| formula | space group | theory | formation energy [eV per atom] |
|---|---|---|---|
| C12F8N4S2 | No. 12 | r²SCAN+D3(BJ) | -0.33 |